Simulation summary

When gaseous MnI(CO)5 (name: pentacarbonyliodomanganese) is calculated with ωB97M-V//ωB97X-D3(BJ), the Mn 3d share of the extra electron's orbital in the relaxed anion is 35 %, the I 5p share of the extra electron's orbital in the relaxed anion is 24 %, the C 2p share of the extra electron's orbital in the relaxed anion is 20 %, the O 2p share of the extra electron's orbital in the relaxed anion is 10 %, the C 2s share of the extra electron's orbital in the relaxed anion is 6 % and the share of the extra electron's orbital in the relaxed anion that lies outside the free atoms' occupied shells is 5 %.